Computed values

Hf4Se5S3 [Pm], Pm order with 33% unlike pairs
functional: r2SCAN+D3(BJ)
ΔE relative to the Pm ordered structure (54% unlike pairs): -1.135 meV atom⁻¹